* TiWSi (P4/nmm): DFT (PBEsol) cell volume per atom 15 Å³/atom
* orthorhombic Cu<sub>2</sub>SiS<sub>2</sub>Se (Imm2): PET-MAD-S 1.6 (machine-learned potential) cell volume per atom 19 Å³/atom
* monoclinic MgAlSiN<sub>3</sub> (P2<sub>1</sub>): DFT (r2SCAN) cell volume per atom 11 Å³/atom
* monoclinic CoWMo<sub>6</sub> (C2/m): HSE03 (remark: not the ground state) cell volume per atom 15 Å³/atom